Calculated properties

GeMgP2 [I-42d] by DD-RSH-CAM with spin-orbit coupling → theoretical excess of the smallest direct bandgap over the fundamental bandgap at the DD-RSH-CAM level 0.00 eV
CuBe2BS4 [Pmn21] by DD-RSH-CAM with spin-orbit coupling → theoretical excess of the smallest direct bandgap over the fundamental bandgap at the DD-RSH-CAM level 0.30 eV
lithium beryllium zinc arsenide Li3Be2ZnAs3 [P3m1] by DD-RSH-CAM with spin-orbit coupling → theoretical excess of the smallest direct bandgap over the fundamental bandgap at the DD-RSH-CAM level 1.38 eV
O6Se2Zr [R-3] by DD-RSH-CAM with spin-orbit coupling → theoretical excess of the smallest direct bandgap over the fundamental bandgap at the DD-RSH-CAM level 0.66 eV